First-principles data

Compound & System & Functional & Remark & log10 of the fractional coverage of physisorbed or chemisorbed intact molecules in equilibrium with the gas at 250 °C, not counting reactions \\
\hline
amorphous Si3N4 with 4.3 NH2 and 4.3 NH per 100 Å² of surface & bis(ethylcyclopentadienyl)ruthenium adsorbed on a full inhibitor layer of butyltrihydroxysilane (bound by Si(nBu)(OH)3 + NH2* → SiC4H11O3* + NH3; 3.4 per nm²), 10 Pa gas pressure, 1.16 nm² cell & transition-state theory on optB88-vdW//r²SCAN+rVV10 & not checked against measurements; one patch of a glass that a learned potential made; the slab has a lower form; with estimated vibrations & -3.2 \\
bare Mo(110) & HfCl4 adsorbed on a full inhibitor layer of acetic acid (bound by AcOH → C2H3O* + O* + ½ H2; 3.9 per nm²), 1.54 nm² cell, gas at 10 Pa & transition-state theory on rev-vdW-DF2//r²SCAN+rVV10 & not checked against measurements; with estimated vibrations & -0.4 \\
W(110) (clean surface) & bis(tert-butylimido)bis(dimethylamido)molybdenum adsorbed on a full inhibitor layer of ethanol (bound by EtOH → C2H5O* + ½ H2; 6.7 per nm²), 10 Pa gas pressure, 1.48 nm² cell & transition-state theory on rev-vdW-DF2//r²SCAN+rVV10 & not checked against measurements; with estimated vibrations & -9.9 \\
Cu(111) (clean surface) & tetrakis(dimethylamido)zirconium adsorbed on a full inhibitor layer of acetic acid (bound by AcOH → C2H3O2* + ½ H2; 6.7 per nm²), 10 Pa gas pressure, 1.48 nm² cell & transition-state theory on rev-vdW-DF2//r²SCAN+rVV10 & not checked against measurements; with estimated vibrations & -11.3 \\